Calculated properties

| Compound | Symmetry | Case | Method | Remark | Net spin moment of the cell [μB] | Largest spin moment on one atom [μB] |
|---|---|---|---|---|---|---|
| BaH2 | No. 62 | Y-on-Ba substitution (YBa), 1 of 8 replaced | DFT-PBEsol | doubtful: the moment doesn't fit the electron count, so bands are partly filled on this k-mesh | 0.702 | 0.038 |
| KTaO3 | P4/mmm | neutral Ta vacancy, under -1% of biaxial strain in the (001) plane, 30-atom cell | DFT-PBE | - | 5 | 0.641 |
| α-LiBO2 | - | neutral vacancy on the Li sublattice (VLi), 32 atoms/cell | r2SCAN+rVV10 | - | 1 | 0.309 |
| chalcopyrite MgSiP2 | I-42d | neutral P vacancy, 32-atom cell | PBEsol+D3 | - | 0.923 | 0.175 |
| Ga2O3 | No. 2 | neutral vacancy on the Ga sublattice (VGa) (4-fold site), 30 atoms/cell | DFT-PBE | - | 3 | 0.633 |
| ordered Mg0.5Cd0.5SnO3 | No. 146 | Au-on-Mg substitution (AuMg), 1 of 4 replaced | DFT-PBEsol | - | 0.999 | 0.505 |
| cristobalite-type GeO2 | No. 92 | Bi-on-Ge substitution (BiGe), 1 of 8 replaced | DFT (r2SCAN) | - | 1 | 0.270 |
| KNaVF6 | F-43m | Fe substituting for V, 1 in 4 | DFT-PBEsol | - | 7.001 | 4.142 |
| ScAlO3 | R3c | Pb substituting for Al, 12.5% Pb | DFT-PBE | - | 0.999 | 0.246 |
| ordered GaTe0.25Se0.25S0.5 | No. 156 | neutral vacancy on the Ga sublattice (VGa) (site 2 of 4), 32 atoms/cell | PBE+D3(BJ) | doubtful: the moment doesn't fit the electron count, so bands are partly filled on this k-mesh | 0.555 | 0.033 |
| HfSSe | No. 156 | P-on-Se substitution (PSe), 1 of 9 replaced | DFT (r2SCAN) | doubtful | 0.481 | 0.078 |
| ordered AlSe0.5S0.5 | No. 187 | Zn-on-Al substitution (ZnAl) (next to 1 Al and 3 S), 1 of 16 replaced | PBE+D3(BJ) | doubtful: the moment doesn't fit the electron count, so bands are partly filled on this k-mesh | 0.557 | 0.029 |
| ordered BaZr0.5Hf0.5O3 | No. 123 | neutral vacancy on the Ba sublattice (VBa), 30 atoms/cell | DFT-PBE | doubtful: the moment doesn't fit the electron count, so bands are partly filled on this k-mesh | 0.987 | 0.091 |
| Sc2Ge2Te5 | No. 164 | neutral vacancy on the Sc sublattice (VSc), 36 atoms/cell | vdW-DF-cx | doubtful: the moment doesn't fit the electron count, so bands are partly filled on this k-mesh | 0.777 | 0.166 |
| ordered WSe0.5Te1.5 | No. 156 | As-on-Te substitution (AsTe) (site 1 of 3), 8.33% As-doped | r2SCANh | doubtful | 0.500 | 0.088 |
| ordered Mg0.5Cd0.25Zn0.25O | No. 156 | neutral vacancy on the Mg sublattice (VMg) (site 2 of 2), 32 atoms/cell | DFT-PBEsol | - | 2 | 0.387 |
| SnSe2 | No. 122 | As-on-Se substitution (AsSe), 1 of 20 replaced | DFT (r2SCAN) | - | 1 | 0.437 |
| ordered Cd0.5Zn0.5In2O4 | No. 216 | N-on-O substitution (NO) (next to 3 In and 1 Zn), 6.25% N-doped | DFT-PBEsol | - | 0.999 | 0.414 |
| RuFeNiAl | F-43m | Ir substituting for Ru, 1 in 8 | DFT-PBE | - | 32.48 | 2.983 |
| PbAl2SnO6 | No. 146 | neutral vacancy on the Al sublattice (VAl) (site 2 of 2), 40 atoms/cell | DFT-PBE | doubtful: the moment doesn't fit the electron count, so bands are partly filled on this k-mesh | 0.788 | 0.146 |
| Zr3PtS8 | No. 166 | neutral O interstitial (O(i)), 24 atoms/cell | DFT-PBEsol | - | 1.926 | 1.025 |
| CdO | Fm-3m | P substituting for O, 1 in 16 | DFT-PBEsol | doubtful: the moment doesn't fit the electron count, so bands are partly filled on this k-mesh | 0.852 | 0.114 |
| CaF2 | I4/mmm | Sc substituting for Ca, under +1% of biaxial strain in the (001) plane, 1 in 8 | DFT-PBEsol | - | 0.968 | 0.734 |
| Al5BN6 | R3 | neutral B interstitial, 48-atom cell | DFT-PBEsol | - | 1 | 0.138 |